Calculated properties

crystal, symmetry, system, method, remark, substitution energy [eV]
AlB2-type TiB2, P6/mmm, "Li substituting for Ti, 1 in 8", r2SCAN+SOC, -, 3.44
In2Ga3AlN6, R3, "P substituting for N (site 4 of 4), 1 in 12", r²SCAN, -, 1.42
Ti3NbHfC5, "I4mm, no. 107", "zirconium-on-hafnium substitution, 1 out of 5", r2SCAN+rVV10, -, 0.33
WGeSi, "P4mm, no. 99", "gallium-on-silicon substitution (next to 1 Ge, 4 Si and 5 W), 1 out of 16", r²SCAN, -, 0.43
In6SrBa4, "P-6m2, no. 187", "gallium-on-indium substitution (10-fold site), 1 out of 18", r2SCAN+SOC, doubtful: it includes the strain energy of another functional's geometry, 0.16
PdIr2Y4, "R-3m, no. 166", "lutetium-on-yttrium substitution (7-fold site), 1 out of 16", PET-OMat-S (machine-learned potential), -, -0.23
L12 SnNi3, -, "yttrium-on-tin substitution, 1 out of 8", OFR2, doubtful: it includes the strain energy of another functional's geometry, 0.09
Ta2MoZn, P4/mmm, "In substituting for Zn, 1 in 8", SG4, doubtful: it includes the strain energy of another functional's geometry, 0.54
Ni4CoFeS8, "I-4m2, no. 119", "nitrogen-on-sulfur substitution (next to 1 Co and 3 Ni), 1 out of 16", r2SCAN+rVV10+SOC, doubtful: it includes the strain energy of another functional's geometry, 2.50
Zr6B2CS3, "P-1, no. 2", "chlorine-on-sulfur substitution (site 1 of 2), 1 out of 9", HSE, -, 1.13
ZnRu3V2, "P4/mmm, no. 123", "copper-on-ruthenium substitution (next to 6 Ru and 8 V), 1 out of 12", r2SCAN+SOC, doubtful: it includes the strain energy of another functional's geometry, 0.71
AlCu2Ti, "Fm-3m, no. 225", "platinum-on-aluminum substitution, 1 out of 8", PET-OMat-S (machine-learned potential), -, -0.50
BiCa2AsO6, "Cmc21, no. 36", "titanium-on-bismuth substitution, 1 out of 4", r²SCAN, -, -3.41
Mg2LaAg, F-43m, "K substituting for La, 1 in 8", PET-OMat-S (machine-learned potential), -, 1.65
Ba6Ni5O15, R32, "Ga substituting for Ni (site 2 of 3), 1 in 5", SCAN+rVV10, doubtful: it includes the strain energy of another functional's geometry, -2.00
NbZr3HfN5, "Cm, no. 8", "oxygen-on-nitrogen substitution (site 5 of 5), 1 out of 15", HSE, -, -1.44